DFT results

r2SCAN+rVV10 gives tBuCOOH adsorbed on bare Cu(111) (coverage 1.14 per nm², intact) a surface preparation energy (distortion to the adsorption geometry) of 0.04 eV, an adsorbate preparation energy of 0.08 eV, an interaction term of the adsorption energy, with adsorbate and surface in their deformed geometries of -0.94 eV and a non-local van der Waals contribution to the adsorption energy of -0.40 eV.
r2SCAN+rVV10 gives SiMe2(NMe2)2 adsorbed on bare AlN(10-10) (coverage 1.08 per nm², intact) (remark: at best metastable, as a reacted form is lower in r2SCAN+rVV10) a surface preparation energy (distortion to the adsorption geometry) of 0.51 eV, an adsorbate preparation energy of 0.91 eV, an interaction term of the adsorption energy, with adsorbate and surface in their deformed geometries of -4.02 eV and a non-local van der Waals contribution to the adsorption energy of -0.75 eV.
r2SCAN+rVV10 predicts that Si(100)-(2×1) with one Cl on each dimer atom and adsorbed InCl3 (coverage 0.85 per nm², intact) has a surface preparation energy (distortion to the adsorption geometry) of 0.04 eV, an adsorbate preparation energy of 0.05 eV, an interaction term of the adsorption energy, with adsorbate and surface in their deformed geometries of -0.61 eV, a non-local van der Waals contribution to the adsorption energy of -0.27 eV, an adsorption ΔZPE of 0.01 eV and a harmonic wavenumber of the highest-frequency adsorbate mode of 381 cm-1.
r2SCAN+rVV10 predicts that NMe3 adsorbed on amorphous SiO2 with 4.1 OH per nm² (coverage 0.69 per nm², intact) (remark: one small patch, and a learned potential made the glass; the surface is metastable, as it has a lower form; at best metastable, as a reacted form is lower in r2SCAN+rVV10) has a surface preparation energy (distortion to the adsorption geometry) of 0.41 eV, an adsorbate preparation energy of 0.02 eV, an interaction term of the adsorption energy, with adsorbate and surface in their deformed geometries of -1.39 eV and a non-local van der Waals contribution to the adsorption energy of -0.21 eV.
r2SCAN+rVV10 predicts that tricarbonyl(2,3-dimethylbutadiene)ruthenium adsorbed on TiN(111), with a full layer of O in the places of the next N, and H on one O in three (coverage 1.08 per nm², intact) (remark: an idealized termination) has a surface preparation energy (distortion to the adsorption geometry) of 0.02 eV, an adsorbate preparation energy of 0.01 eV, an interaction term of the adsorption energy, with adsorbate and surface in their deformed geometries of -0.86 eV and a non-local van der Waals contribution to the adsorption energy of -0.54 eV.
r2SCAN+rVV10 predicts that dicobalt hexacarbonyl tert-butylacetylene adsorbed on bare amorphous InGaZnO4 (coverage 0.86 per nm², intact) (remark: one small patch, and a learned potential made the glass) has a surface preparation energy (distortion to the adsorption geometry) of 0.07 eV, an adsorbate preparation energy of 0.10 eV, an interaction term of the adsorption energy, with adsorbate and surface in their deformed geometries of -1.64 eV and a non-local van der Waals contribution to the adsorption energy of -0.75 eV.
r2SCAN+rVV10 gives PH3 adsorbed on fluorinated monoclinic ZrO2(-111), with 18.0 F per nm² (coverage 0.75 per nm², intact) (remark: the surface is metastable, as it has a lower form; a bond of the surface opens) a surface preparation energy (distortion to the adsorption geometry) of 0.39 eV, an adsorbate preparation energy of 0.09 eV, an interaction term of the adsorption energy, with adsorbate and surface in their deformed geometries of -1.13 eV, a non-local van der Waals contribution to the adsorption energy of -0.20 eV, an adsorption ΔZPE of 0.09 eV and a harmonic wavenumber of the highest-frequency adsorbate mode of 2484 cm-1.
r2SCAN+rVV10 gives Si(OEt)4 adsorbed on amorphous Al2O3 with 7.2 OH per nm² (coverage 0.45 per nm², intact) (remark: one small patch, and a learned potential made the glass; the surface is metastable, as it has a lower form) a surface preparation energy (distortion to the adsorption geometry) of 0.63 eV, an adsorbate preparation energy of 0.49 eV, an interaction term of the adsorption energy, with adsorbate and surface in their deformed geometries of -2.71 eV and a non-local van der Waals contribution to the adsorption energy of -0.75 eV.
r2SCAN+rVV10 predicts that Hf(NEt2)4 adsorbed on Mo(110), with half a layer of O in threefold hollows (2×1) (coverage 0.55 per nm², intact) (remark: at best metastable, as a reacted form is lower in r2SCAN+rVV10) has a surface preparation energy (distortion to the adsorption geometry) of 0.98 eV, an adsorbate preparation energy of 2.67 eV, an interaction term of the adsorption energy, with adsorbate and surface in their deformed geometries of -5.81 eV and a non-local van der Waals contribution to the adsorption energy of -1.73 eV.
r2SCAN+rVV10 predicts that HF/W2N(001) (clean surface, tetragonal β-Mo2N-type phase) (coverage 0.68 per nm², intact) (remark: the surface is metastable, as it has a lower form; at best metastable, as a reacted form is lower in r2SCAN+rVV10) has a surface preparation energy (distortion to the adsorption geometry) of 0.04 eV, an adsorbate preparation energy of 0.06 eV, an interaction term of the adsorption energy, with adsorbate and surface in their deformed geometries of -0.72 eV, a non-local van der Waals contribution to the adsorption energy of -0.12 eV, an adsorption ΔZPE of 0.02 eV and a harmonic wavenumber of the highest-frequency adsorbate mode of 3054 cm-1.
r2SCAN+rVV10 predicts that atomic H adsorbed on Pt(111), with a quarter layer of O in fcc hollows (2×2) (coverage 0.94 per nm²) (remark: the program warned about an electronic state) has a surface preparation energy (distortion to the adsorption geometry) of 0.04 eV, an interaction term of the adsorption energy, with adsorbate and surface in their deformed geometries of -2.85 eV, a non-local van der Waals contribution to the adsorption energy of -0.04 eV, an adsorption ΔZPE of 0.20 eV and a harmonic wavenumber of the highest-frequency adsorbate mode of 2276 cm-1.
r2SCAN+rVV10 predicts that β-phase Si3N4(0001) with 6.0 OH and 6.0 NH per square nanometre and AsH3 adsorbed on it (coverage 0.67 per nm², intact) (remark: the surface is metastable, as it has a lower form) has a surface preparation energy (distortion to the adsorption geometry) of 0.02 eV, an adsorbate preparation energy of 0.01 eV, an interaction term of the adsorption energy, with adsorbate and surface in their deformed geometries of -0.33 eV, a non-local van der Waals contribution to the adsorption energy of -0.17 eV, an adsorption ΔZPE of 0.03 eV and a harmonic wavenumber of the highest-frequency adsorbate mode of 2215 cm-1.
r2SCAN+rVV10 gives acetic acid adsorbed on amorphous HfO2 with 6.7 OH per nm² (coverage 0.84 per nm², intact) (remark: one small patch, and a learned potential made the glass) a surface preparation energy (distortion to the adsorption geometry) of 0.30 eV, an adsorbate preparation energy of 0.19 eV, an interaction term of the adsorption energy, with adsorbate and surface in their deformed geometries of -1.82 eV and a non-local van der Waals contribution to the adsorption energy of -0.35 eV.
r2SCAN+rVV10 gives (3-aminopropyl)triethoxysilane adsorbed on bare Ru(0001) (coverage 0.63 per nm², intact) a surface preparation energy (distortion to the adsorption geometry) of 0.17 eV, an adsorbate preparation energy of 0.40 eV, an interaction term of the adsorption energy, with adsorbate and surface in their deformed geometries of -3.39 eV and a non-local van der Waals contribution to the adsorption energy of -1.22 eV.
r2SCAN+rVV10 gives clean RuAl(110) with adsorbed SOCl2 (coverage 1.00 per nm², intact) (remark: partly dissociated, with a bond stretched by over 18%; at best metastable, as a reacted form is lower in r2SCAN+rVV10) a surface preparation energy (distortion to the adsorption geometry) of 0.15 eV, an adsorbate preparation energy of 2.26 eV, an interaction term of the adsorption energy, with adsorbate and surface in their deformed geometries of -5.42 eV, a non-local van der Waals contribution to the adsorption energy of -0.46 eV, an adsorption ΔZPE of -0.01 eV and a harmonic wavenumber of the highest-frequency adsorbate mode of 919 cm-1.
r2SCAN+rVV10 gives NEt3 adsorbed on bare θ-TaN(0001), ending in Ta (coverage 1.12 per nm², intact) (remark: the surface is metastable, as it has a lower form) a surface preparation energy (distortion to the adsorption geometry) of 0.15 eV, an adsorbate preparation energy of 0.44 eV, an interaction term of the adsorption energy, with adsorbate and surface in their deformed geometries of -1.90 eV and a non-local van der Waals contribution to the adsorption energy of -0.70 eV.
r2SCAN+rVV10 gives AsH3 on clean Ge(100)-p(2×2) with buckled dimers (coverage 0.78 per nm², intact) (remark: at best metastable, as a reacted form is lower in r2SCAN+rVV10) a surface preparation energy (distortion to the adsorption geometry) of 0.09 eV, an adsorbate preparation energy of 0.12 eV, an interaction term of the adsorption energy, with adsorbate and surface in their deformed geometries of -1.03 eV, a non-local van der Waals contribution to the adsorption energy of -0.18 eV, an adsorption ΔZPE of 0.05 eV and a harmonic wavenumber of the highest-frequency adsorbate mode of 2257 cm-1.
r2SCAN+rVV10 gives HfCl4 on an unpassivated rutile TiO2(110) surface (coverage 0.87 per nm², intact) (remark: at best metastable, as a reacted form is lower in r2SCAN+rVV10) a surface preparation energy (distortion to the adsorption geometry) of 2.51 eV, an adsorbate preparation energy of 3.52 eV, an interaction term of the adsorption energy, with adsorbate and surface in their deformed geometries of -8.25 eV, a non-local van der Waals contribution to the adsorption energy of -0.66 eV, an adsorption ΔZPE of 0.03 eV and a harmonic wavenumber of the highest-frequency adsorbate mode of 361 cm-1.
r2SCAN+rVV10 gives imidazole adsorbed on diamond(100)-(2×1), with one H on each dimer atom (coverage 0.99 per nm², intact) a surface preparation energy (distortion to the adsorption geometry) of 0.00 eV, an adsorbate preparation energy of 0.00 eV, an interaction term of the adsorption energy, with adsorbate and surface in their deformed geometries of -0.37 eV and a non-local van der Waals contribution to the adsorption energy of -0.26 eV.
r2SCAN+rVV10 predicts that tricarbonyl(1,3-cyclohexadiene)ruthenium adsorbed on bare RuO2(110) (coverage 0.85 per nm², intact) (remark: partly dissociated, with a bond stretched by over 18%; the slab's magnetism is unchecked; the slab's magnetism is probably much exaggerated) has a surface preparation energy (distortion to the adsorption geometry) of 2.49 eV, an adsorbate preparation energy of 4.07 eV, an interaction term of the adsorption energy, with adsorbate and surface in their deformed geometries of -8.75 eV and a non-local van der Waals contribution to the adsorption energy of -0.88 eV.
r2SCAN+rVV10 gives Hf(MeCp)2Me(OMe) adsorbed on bare β-Mo2N(001) (coverage 0.69 per nm², intact) (remark: partly dissociated, with a bond stretched by over 18%; the surface is metastable, as it has a lower form; at best metastable, as a reacted form is lower in r2SCAN+rVV10) a surface preparation energy (distortion to the adsorption geometry) of 0.86 eV, an adsorbate preparation energy of 5.18 eV, an interaction term of the adsorption energy, with adsorbate and surface in their deformed geometries of -8.58 eV and a non-local van der Waals contribution to the adsorption energy of -1.46 eV.
r2SCAN+rVV10 predicts that MeOH adsorbed on a free monolayer of MoS2, with one top S in 16 missing (coverage 0.72 per nm², intact) has a surface preparation energy (distortion to the adsorption geometry) of 0.00 eV, an adsorbate preparation energy of 0.00 eV, an interaction term of the adsorption energy, with adsorbate and surface in their deformed geometries of -0.32 eV, a non-local van der Waals contribution to the adsorption energy of -0.18 eV, an adsorption ΔZPE of 0.02 eV and a harmonic wavenumber of the highest-frequency adsorbate mode of 3763 cm-1.
r2SCAN+rVV10 predicts that N2 adsorbate on the clean (0001) surface of cobalt (coverage 1.19 per nm², intact) has a surface preparation energy (distortion to the adsorption geometry) of 0.13 eV, an adsorbate preparation energy of 0.02 eV, an interaction term of the adsorption energy, with adsorbate and surface in their deformed geometries of -0.74 eV, a non-local van der Waals contribution to the adsorption energy of -0.14 eV, an adsorption ΔZPE of 0.05 eV and a harmonic wavenumber of the highest-frequency adsorbate mode of 2203 cm-1.
r2SCAN+rVV10 predicts that EtCOOH adsorbed on bare W(110) (coverage 0.88 per nm², intact) has a surface preparation energy (distortion to the adsorption geometry) of 0.25 eV, an adsorbate preparation energy of 4.03 eV, an interaction term of the adsorption energy, with adsorbate and surface in their deformed geometries of -6.47 eV and a non-local van der Waals contribution to the adsorption energy of -0.51 eV.